Computed values

- IrSi (space group No. 62), P_i diffusion, ground state P on an Si site with that Si atom ejected, highest saddle for diffusion in the (001) plane, P coordinated by 1 Si and 4 Ir, host Si relaxed off lattice sites: r²SCAN shortest phosphorus-silicon distance 2.13 Å, shortest phosphorus-iridium distance 2.18 Å, distance from P to the nearest ideal Si lattice site (vacant) 0.77 Å